First-principles data

ReGa2Ge (space group P4_2/mnm, no. 136), temperature: 300 by HSE -> lattice thermal conductivity along c at 300 K by the Boltzmann equation in HSE06 6.46 W/(m K), rise in the lattice thermal conductivity in HSE06 at 300 K with one isotope of each element 2.2 %
Mg7AlTi16O32 (space group P-43m, no. 215) by r²SCAN -> magnetic moment 0.02 μB/atom
BSb3N (space group P321, no. 150) by r²SCAN -> volume 23.8 Å³/atom
HgBeTe2 (space group I-42d, no. 122) by r²SCAN -> volume 28.2 Å³/atom